Computed values

Task: estimate the LDA result for Ta5V3W2Ru2 (I4mm) (remark: doubtful: it includes the strain energy of another functional's geometry).
Answer: energy of mixing from Ta4WRu and V4WRu in the P4/mmm structure 41.81 meV/atom